DFT results

| formula | symmetry | method | remark | result |
|---|---|---|---|---|
| InCu₆Mg | No. 187 | GGA-PBEsol | - | lowest zone-center optical phonon frequency (negative if imaginary) 82.39 cm-1; phonon-induced electrical resistivity parallel to the basal plane at 300 K 7.172 micro-ohm cm; phonon-limited resistivity along the c axis at 300 K 4.428 micro-ohm cm; λe-ph 0.278; 300 K electron mean free path 17.44 nm |
| RbKCdS2 | I-4m2 | GGA-PBEsol | doubtful | direction-averaged optical dielectric constant 5.028; long-wavelength index of refraction (isotropic average) 2.242 |
| MoTa₂ZrB₄ | No. 25 | HSE | doubtful: it includes the strain energy of another functional's geometry | ΔEf -0.82 eV atom⁻¹ |
| Cd₃MgSeTe₃ | No. 6 | MACE-MPA-0 (machine-learned potential) | - | ΔEf -0.63 eV atom⁻¹ |